α-cristobalite SiO2(101) with 4.9 single silanols per nm², band of the Zr-Cl stretch of Cl bonded to Zr (one mode per cell) at the reacting site after the step Hf-O-H* + ZrCl4 → Hf-O-ZrCl3* + HCl (earlier: HfCl4 binds at O-H and loses Cl as HCl, then H2O replaces the grafted group's Cl with OH, releasing HCl (three times)), 1.6 nm² cell | r2SCAN+rVV10 (remark: such values missed their lab check in r2SCAN+rVV10; the product may have lower forms; less sure, as it couples to atoms that were held) | vibrational frequency in the harmonic approximation: 309 cm^-1